Computed values

Task: estimate the PBEsol ΔSCF on r2SCAN+rVV10 geometries result for a Te atom (bonded to 2 Si) of gaseous bis(trimethylsilyl)tellurium (Te(SiMe3)2) (isolated-molecule calculation) (remark: its lab check passed, but lacked some of these elements).
Answer: core-level Te 3d5/2 binding-energy shift (relative to Te bonded to 2 C in gaseous TeEt2) -0.86 eV